Computed values

1. melt-quenched amorphous InGaZnO4 (quench rate 3 K/ps), Zn atom (bonded to 4 O; 3.24 Å from the defect) at interstitial H (charge +1; as a hydroxyl; nearest metals Ga at 2.3 Å, Zn at 2.4 Å, Zn at 2.5 Å, Ga at 2.6 Å and Zn at 3.2 Å): r2SCAN (remark: not checked against measurements; a learned potential made the glass; without the cell's charged background, about 0.2 eV higher per unit of positive charge; with the core hole its sign may differ) initial-state ΔBE(Zn 1s) vs. the Zn mean in the defect-free film -0.34 eV, Zn 1s binding energy shift in the initial-state approximation, relative to the same atom without the defect 0.12 eV